Calculated properties

formula; symmetry; functional; bulk modulus [GPa]
inverse perovskite Ba3PbO; Pm-3m; r2SCAN; 39
KLiHgF6; P312; PET-MAD-S 1.6 (machine-learned potential); 30
Be2Ge2P3Sb; C2; PBEsol; 80
Sr6Te5Se; C2/m; MACE-MPA-0 (machine-learned potential); 35
Y2SiGeO7; P43; HSE06; 150
Ti2Ru3Sb2; R3m; PBEsol; 196
MoWNi8; P2/m; r2SCAN; 212
Li4HfTi3Rh4Pb4; P-43m; MACE-MPA-0+D3(BJ) (machine-learned potential); 146